Simulation summary

Calculations on KNbTe₂ (#187) with TASK yield a calculated Eg of 0.8 eV.
Calculations on Ba₂Zn₂SiAl (#187) with DFT-HSE06 (remark: doubtful: it includes the strain energy of another functional's geometry) yield an enthalpy of formation of -0.3 eV atom⁻¹.